Computed values

CaSc₂Pd₉ intermetallic (R-3m, rhombohedral)
functional: r²SCAN
E_form: -0.58 eV atom⁻¹

neptunium (Pnma, orthorhombic)
functional: r²SCAN
elastic constant C44: 122 GPa
elastic constant C55: 118 GPa
elastic constant C66: 133 GPa

radium zirconium ruthenium oxide Ra₄ZrRu₃O₁₂ (R-3m, rhombohedral)
functional: HSE06
calculated min. direct gap: 1.44 eV

calcium iron nickel arsenide CaFeNiAs₂ (I-4m2, tetragonal)
functional: r²SCAN
average volume of calcium atoms by Bader partitioning: 13.9 Å³
average volume of iron atoms by Bader partitioning: 12.6 Å³
average volume of nickel atoms by Bader partitioning: 13.6 Å³
average volume of arsenic atoms by Bader partitioning: 23.4 Å³

lanthanum gallium tin antimonide La₅Ga₄SnSb₁₀ (P1, triclinic)
functional: r²SCAN+rVV10
density of states at the Fermi energy: 0.14 per eV per atom

MgGa2S4 (I-42m)
functional: r²SCAN
in-plane (ab) hole effective mass: 0.85 m_e
hole eff. mass (c direction): 4.8 m_e

uranium aluminum carbide UAl₃C₃ (P6₃/mmc, hexagonal)
functional: r²SCAN
absorptive part of the interband relative permittivity at 0.5 eV: 3.0
absorptive part of the interband relative permittivity at 0.75 eV: 8.5
absorptive part of the interband relative permittivity at 1 eV: 8.2
absorptive part of the interband relative permittivity at 1.25 eV: 5.3
absorptive part of the interband relative permittivity at 1.5 eV: 6.4
absorptive part of the interband relative permittivity at 2 eV: 8.1

Rb2Sn2Ge2O7 (P-3m1)
functional: HSE06
calculated min. direct gap: 4.10 eV
calculated energy gap including spin-orbit interaction: 3.48 eV
calculated spin-orbit-corrected direct band-gap energy: 4.10 eV